First-principles data

| Compound | Space group | Functional | Result |
|---|---|---|---|
| Pd4PtAg | Fddd | r²SCAN with spin–orbit coupling | Pt orbital moment for magnetization along the b axis 0.161 μB |
| Ta3Mn4Ga | P4/mmm | r²SCAN with spin–orbit coupling | μ_orb of Ga (spins ∥ c) -0.005 μB; orbital moment of Ga for a-axis magnetisation -0.004 μB |
| ZrFe2B2 | I4/mmm | r²SCAN with spin–orbit coupling | μ_orb of Fe (spins ∥ c) 0.038 μB; μ_orb of B (spins ∥ c) 0.000 μB; orbital moment of Zr for a-axis magnetisation -0.011 μB; orbital moment of Fe for a-axis magnetisation 0.047 μB; orbital moment of B for a-axis magnetisation -0.003 μB |
| Fr2LiMnH6 | P-3m1 | r²SCAN with spin–orbit coupling | orbital magnetic moment of manganese with spins along [0.03 0.06 1] -0.021 μB; orbital moment of Mn for a-axis magnetisation 0.003 μB |
| La2CoZnN | P4/mmm | r²SCAN with spin–orbit coupling | μ_orb of La (spins ∥ c) -0.005 μB; orbital moment of La for a-axis magnetisation -0.006 μB |
| Rb2MnTeO6 | P-31c | r²SCAN with spin–orbit coupling | Mn orbital magnetic moment (spin quantization axis along [1 0 −4]) -0.015 μB; orbital magnetic moment of manganese with spins along [1 0 0.04] -0.016 μB |
| AcSnRuO6 | P-31c | r²SCAN with spin–orbit coupling | orbital magnetic moment of ruthenium with spins along [−0.15 0 1] -0.019 μB; orbital magnetic moment of oxygen with spins along [−0.15 0 1] 0.004 μB; orbital magnetic moment of ruthenium with spins along [1 0 0.04] -0.016 μB; orbital magnetic moment of oxygen with spins along [1 0 0.04] 0.003 μB |
| Ni5GeSe2 | I4/mmm, No. 139 | r²SCAN with spin–orbit coupling | μ_orb of Se (spins ∥ c) 0.003 μB; orbital moment of Se for a-axis magnetisation 0.002 μB |